interstitial hydrogen near the interface between GeO2 and Ge(001), 7.7 Å into the Ge from interface 2, bonded to 2 Ge at charge +1, bonded to 1 Ge at charge -1 | TASK (remark: one site in one model; its depth differs with its charge; the same calculation in HSE06 missed its lab check) | +1/-1 trap level above the germanium valence band edge: 0.29 eV
near-interfacial oxygen vacancy in the SiO2/Ge(001) system, 2.8 Å into the amorphous SiO2 from interface 2, at a site bonded to 2 Si | r²SCAN (remark: one site in one model; one charge is only metastable; the same calculation in HSE06 missed its lab check) | +1/0 trap level above the germanium valence band edge: -1.93 eV